{"compound": "Ca2MgRh5Si2", "space_group": "P4/mbm, no. 127", "method": "r²SCAN", "formation energy [eV atom⁻¹]": -0.8}
{"compound": "PdP4", "space_group": "C2/c", "method": "r²SCAN", "formation energy [eV atom⁻¹]": -0.2}